Simulation summary

[r2SCAN+rVV10] TiCl4 on aminated monoclinic-phase HfO2(001), 3.8 μ₂-NH2 and 3.8 μ₂-OH per nm², coverage 0.95 per nm², intact (remark: the surface is metastable, as it has a lower form): shortest bond from adsorbate Cl to surface Hf = 2.84 Å, shortest bond from adsorbate Ti to surface O = 1.88 Å, shortest hydrogen bond (N-H···Cl, from the surface's H to the acceptor) = 2.35 Å, largest change in Ti-Cl bond length on adsorption = 0.218 Å